Crystal; Space group; Method; Remark; Highest-frequency Γ mode without LO–TO splitting [1/cm]
Fr2MoAgCl6; Fm-3m; optPBE-vdW; without LO-TO splitting; 288
ZrNiAs; P63/mmc; r²SCAN; without LO-TO splitting; 334